Calculated properties

a free-standing (111) film of 5 cation layers cut from polar orthorhombic (Pca21) ZrO2 (polar axis c, with 1 × (OH⁻ added on the positive face and H⁺ added on the negative face) per 46 Å² cell) was studied in r²SCAN+rVV10 (remark: not checked against measurements), where its in-plane surface stress τ in the direction of the 7.17 Å cell vector (positive in tension) equals 5.05 N/m, its surface stress component perpendicular to the 7.17 Å axis (positive in tension) equals 2.72 N/m and its magnitude of the surface shear stress along the 7.17 Å cell edge equals 0.12 N/m.